| formula | case | theory | remark | energy released on binding a free H atom, with the defect in charge state +1 both before and after [eV] |
|---|---|---|---|---|
| N on C's site with added H near the interface of SiO2 on 4H-SiC(11-20) | 2.4 Å into the 4H-SiC from interface 1 | HSE | one site in one model; not checked against measurements | 1.48 |
| O-deficient site (V_O) with added H close to the a-Al<sub>2</sub>O<sub>3</sub>/a-InGaZnO<sub>4</sub> interface | d<sub>int</sub> = 2.0 Å (in a-Al<sub>2</sub>O<sub>3</sub>, from interface #2) | HSE | one site in one model; not checked against measurements | 4.15 |